According to GGA-PBEsol, Ga substituting for Zn in TiCu4ZnAl2 (P4/mmm) (1 in 4) has a ΔE_sub of 0.1 eV.
At the MACE-MPA-0 (machine-learned potential) level, As(S) (site 3 of 7) in TaMo3S7Se (No. 156) (1 in 28) (remark: doubtful: it includes the strain energy of another functional's geometry) shows a ΔE_sub of 1.4 eV.
According to PET-OMat-S (machine-learned potential), Zn(In) (site 1 of 6) in ordered In0.75Al0.25N (No. 156) (1 in 18) has a ΔE_sub of 0.7 eV.
At the LDA level, In substituting for Si in orthorhombic ZnSiN2 (Pna21) (1 in 8) (remark: doubtful: it includes the strain energy of another functional's geometry) shows a ΔE_sub of 6.1 eV.